First-principles data

When Zn11Sn3Ge4Sb2Te10 (I-4m2) is calculated with DFT-HSE06, the theoretical direct band gap is 0.29 eV and the theoretical E$_g$^SOC is 0.20 eV.

When magnesium tellurite (P$\bar{3}$1c) is calculated with DFT-HSE06, the theoretical direct band gap is 4.82 eV.

When Nb$_5$Tc$_3$O$_{23}$ (R3) is calculated with DFT-r2SCAN, the theoretical direct band gap is 1.77 eV.

When Ag2BiIO6 (R-3) is calculated with DFT-HSE06, the theoretical direct band gap is 2.83 eV.

We ran DFT-r2SCAN on beryllium phosphide (P$\bar{3}$m1) and found that its theoretical direct band gap is 1.98 eV.

We ran DFT-HSE06 on RhOCl (P6$_3$mc) and found that its theoretical direct band gap is 2.47 eV.

When CsHgSI (P2$_1$/m) is calculated with DFT-HSE06, the theoretical direct band gap is 1.99 eV and the theoretical E$_g$^SOC is 1.92 eV.

We ran DFT-HSE06 on LaNbS3 (Pnma) and found that its theoretical direct band gap is 0.51 eV.

When PdHfO$_4$ (P2$_1$/c) is calculated with DFT-r2SCAN, the theoretical direct band gap is 0.44 eV.

When Cs$_2$CoO$_3$ (Cmcm) is calculated with DFT-HSE06, the theoretical direct band gap is 3.06 eV, the calculated density is 4.55 g/cm^3 and the formation energy with respect to competing phases is 15 meV per atom.

When Ba$_3$P$_2$F$_4$ (C222$_1$) is calculated with DFT-HSE06, the theoretical direct band gap is 1.32 eV and the theoretical E$_g$^SOC is 1.32 eV.

When strontium carbonate (Cmcm) is calculated with DFT-HSE06, the theoretical direct band gap is 5.64 eV and the theoretical E$_g$^SOC is 5.49 eV.